{"formula": "a regular Al-Sn bond near the interface of amorphous Al2O3 on SnO(001)", "case": "0.7 Å into the SnO from interface 1, total charge 0, reaction: Al-Sn + NH3 → Al-NH2 + H-Sn", "xc": "r²SCAN+rVV10 + harmonic transition-state theory", "remark": "one path at one site in one model; may include a change elsewhere in the stack; only H's modes are counted; no tunnelling; not checked against measurements", "kinetic isotope effect on the forward rate, hydrogen over deuterium (at 125 °C)": 4.9, "kinetic isotope effect on the forward rate, hydrogen over deuterium (at 400 °C)": 2.6, "kinetic isotope effect on the reverse rate, hydrogen over deuterium (at 125 °C)": 1.7, "kinetic isotope effect on the reverse rate, hydrogen over deuterium (at 400 °C)": 1.5}
{"formula": "Si dangling bond back-bonded to three Si atoms near the HfSiO4/Si(001) interface", "case": "0.5 Å into the Si from interface 2, the lower (001) face of Si against HfSiO4, total charge 0, reaction: Si-H → H in one of that atom's back bonds", "xc": "r²SCAN + harmonic transition-state theory", "remark": "one path at one site in one model; only H's modes are counted; no tunnelling; the same calculation in HSE06 missed its lab check", "kinetic isotope effect on the forward rate, hydrogen over deuterium (at 125 °C)": 1.7, "kinetic isotope effect on the forward rate, hydrogen over deuterium (at 400 °C)": 1.5, "kinetic isotope effect on the reverse rate, hydrogen over deuterium (at 125 °C)": 1.4, "kinetic isotope effect on the reverse rate, hydrogen over deuterium (at 400 °C)": 1.4}
{"formula": "a Ge dangling bond (backed by three Ge) near the interface of GeO2 on Ge(111)", "case": "1.0 Å into the Ge from interface 1, total charge 0, reaction: Ge• + H2 → Ge-H + H", "xc": "r²SCAN + harmonic transition-state theory", "remark": "one path at one site in one model; the released atom ends up bonded, not free; may include a change elsewhere in the stack; the reactants have a lower arrangement; only H's modes are counted; no tunnelling; not checked against measurements", "kinetic isotope effect on the forward rate, hydrogen over deuterium (at 125 °C)": 4.1, "kinetic isotope effect on the forward rate, hydrogen over deuterium (at 400 °C)": 2.7}